With r²SCAN+rVV10, we obtain for Zr2SiAsTe2 [P-4m2] an exfoliation energy per unit area of 25.7 meV/Å^2, a per-atom exfoliation energy of 60 meV per atom, a single-layer electronic density of states at the Fermi energy of 0.23 per eV per atom, a Φ_monolayer of 4.64 eV and an out-of-plane distance between a layer's outermost nuclei of 6.93 Å.
Calculations on NiPtS4 [P2/m] with r²SCAN+rVV10 yield an exfoliation energy per unit area of 20.0 meV/Å^2, a per-atom exfoliation energy of 68 meV per atom and an exfoliation energy from a more stable stacking of 21.5 meV/Å^2.
Calculations on rhombohedral TiS2 [R-3m] with r²SCAN+rVV10 yield an exfoliation energy per unit area of 18.2 meV/Å^2, a per-atom exfoliation energy of 61 meV per atom, an exfoliation energy from a more stable stacking of 21.3 meV/Å^2 and a depth of the monolayer valence band maximum below the vacuum level of 6.08 eV.
Calculations on monoclinic Hf2TiSe6 [C2/m] with r²SCAN+rVV10 yield an exfoliation energy per unit area of 17.2 meV/Å^2, a per-atom exfoliation energy of 68 meV per atom and an exfoliation energy from a more stable stacking of 19.6 meV/Å^2.
Calculations on monoclinic CaHPO3·H2O [P21/c] with r²SCAN+rVV10 yield an exfoliation energy per unit area of 23.3 meV/Å^2, a per-atom exfoliation energy of 34 meV per atom, an exfoliation energy E_exf with the layer frozen at its bulk geometry of 41.0 meV/Å^2, a depth of the monolayer valence band maximum below the vacuum level of 7.50 eV and a single-layer electron affinity of 0.65 eV.
With r²SCAN+rVV10, we obtain for InGaSeS [P-3m1] an exfoliation energy per unit area of 15.4 meV/Å^2, a per-atom exfoliation energy of 48 meV per atom, an electrostatic potential step across the monolayer of 0.53 eV and an out-of-plane distance between a layer's outermost nuclei of 4.97 Å.
Calculations on trigonal Ba2P [P-3m1] with r²SCAN+rVV10 yield an exfoliation energy per unit area of 37.6 meV/Å^2, a per-atom exfoliation energy of 232 meV per atom, an exfoliation energy from a more stable stacking of 38.1 meV/Å^2, a single-layer electronic density of states at the Fermi energy of 1.66 per eV per atom and a Φ_monolayer of 2.98 eV.
With r²SCAN+rVV10, we obtain for Sn2Sb2Te5 [P-3m1] an exfoliation energy per unit area of 19.6 meV/Å^2, a per-atom exfoliation energy of 36 meV per atom, a depth of the monolayer valence band maximum below the vacuum level of 4.77 eV and a single-layer electron affinity of 4.20 eV.
Calculations on trigonal NiS2O6F2 [P-3] with r²SCAN+U+rVV10 yield an exfoliation energy per unit area of 12.6 meV/Å^2, a per-atom exfoliation energy of 24 meV per atom, a depth of the monolayer valence band maximum below the vacuum level of 8.09 eV and a single-layer electron affinity of 3.50 eV.
With r²SCAN+U+rVV10, we obtain for triclinic V3TeI4Br3 [P1] an exfoliation energy per unit area of 13.8 meV/Å^2, a per-atom exfoliation energy of 66 meV per atom and a depth of the monolayer valence band maximum below the vacuum level of 6.03 eV.
Calculations on U(BH4)4 [Cmcm] with r²SCAN+rVV10 yield an exfoliation energy per unit area of 12.5 meV/Å^2, a per-atom exfoliation energy of 18 meV per atom, a depth of the monolayer valence band maximum below the vacuum level of 6.60 eV and a single-layer electron affinity of 5.62 eV.
Calculations on monoclinic C7H7LiO4 [P21/c] with r²SCAN+rVV10 yield an exfoliation energy per unit area of 8.7 meV/Å^2, a per-atom exfoliation energy of 7 meV per atom, an exfoliation energy E_exf with the layer frozen at its bulk geometry of 11.7 meV/Å^2 and a depth of the monolayer valence band maximum below the vacuum level of 5.57 eV.
With r²SCAN+rVV10, we obtain for C7H11MnN2O4P [P21] an exfoliation energy per unit area of 17.2 meV/Å^2, a per-atom exfoliation energy of 17 meV per atom, an exfoliation energy E_exf with the layer frozen at its bulk geometry of 20.9 meV/Å^2, a depth of the monolayer valence band maximum below the vacuum level of 2.84 eV and a single-layer electron affinity of 1.55 eV.
With r²SCAN+rVV10, we obtain for triclinic Li2C2N8·2H2O [P-1] an exfoliation energy per unit area of 43.2 meV/Å^2, a per-atom exfoliation energy of 58 meV per atom, a depth of the monolayer valence band maximum below the vacuum level of 5.94 eV and a single-layer electron affinity of 1.35 eV.
Calculations on monoclinic K2CaSn2S4 [C2/m] with r²SCAN+rVV10 yield an exfoliation energy per unit area of 15.5 meV/Å^2, a per-atom exfoliation energy of 56 meV per atom and an exfoliation energy from a more stable stacking of 15.8 meV/Å^2.
Calculations on SnSe2 [P63mc] with r²SCAN+rVV10 yield an exfoliation energy per unit area of 17.1 meV/Å^2, a per-atom exfoliation energy of 72 meV per atom and a depth of the monolayer valence band maximum below the vacuum level of 6.33 eV.